Dy2Ir2Zn (space group Immm)
functional: DFT-r2SCAN
enthalpy of formation: -0.89 eV per atom

FeMnO5Si (space group Pnnm)
functional: r2SCAN+U
enthalpy of formation: -2.33 eV per atom

Cd3P3Pr (space group P63/mmc)
functional: r2SCAN+rVV10
enthalpy of formation: -0.62 eV per atom

In2Rh3Tb (space group P-3m1)
functional: DFT-r2SCAN
enthalpy of formation: -0.73 eV per atom

CCa3Te (space group Pm-3m)
functional: DFT-r2SCAN
enthalpy of formation: -0.70 eV per atom

CaGaGe (space group P63/mmc)
functional: DFT-r2SCAN
enthalpy of formation: -0.62 eV per atom

Cu15Au4Ga (space group P4/mmm)
functional: DFT-r2SCAN
enthalpy of formation: -0.05 eV per atom

Hf3LiS6 (space group P-3m1)
functional: rev-vdW-DF2
enthalpy of formation: -1.63 eV per atom

Ba2LaO6Ta (space group C2/m)
functional: DFT-HSE06
enthalpy of formation: -3.19 eV per atom

SbScZr2 (space group I-4)
functional: r2SCAN+rVV10
enthalpy of formation: -0.62 eV per atom

AgCu2AsTe4 (space group I-42m)
functional: r2SCAN+rVV10
enthalpy of formation: -0.02 eV per atom

Ag3Mg9Sr (space group C2/m)
functional: DFT-r2SCAN
enthalpy of formation: -0.14 eV per atom